Simulation summary

compound & system & functional & remark & A_iso(¹¹¹Cd) [MHz] & anisotropic ¹¹¹Cd hyperfine coupling constant b (A∥ = a + 2b) [MHz] \\
\hline
silicon-I & substitutional cadmium, charge -1, spin 1/2, about Cs symmetry, nucleus: Cd with 4 Si at 2.48 to 2.61 Å, part of the defect, 2.61 Å from the atom with the most spin & HSE06 hybrid DFT & sensitive to the k-mesh; the isotropic part lacks core polarization & 139 & -72 \\